PbF2 (space group Fm-3m); HSEsol; calculated direct band gap 5.825 eV; vs experiment: band gap = 5.0 eV (cubic)
Ru₂GeSi (space group No. 4), +0.8% uniaxial deformation along [010]; PBE; first-shell Ru bond distance (max.) 2.986 angstrom; average lateral strain -0.287 %